Calculated properties

Q: What does GGA-PBEsol give for Ta$_2$W$_3$Mo$_2$ in R-3m?
A: The N(E) within ~0.2 eV of E$_F$ is 0.416 states/eV per atom, the G$_{VRH}$ is 124.7 GPa, the polycrystalline Young's modulus (Hill) is 325.6 GPa, the stiffness matrix element C11 is 443.2 GPa, the stiffness matrix element C12 is 192.8 GPa and the stiffness matrix element C13 is 208.8 GPa.

Task: estimate the r²SCAN+rVV10 result for C$_6$H$_{14}$Cl$_4$CoAs$_2$ in P2$_1$/c.
Answer: volume per atom 11.6 Å^3/atom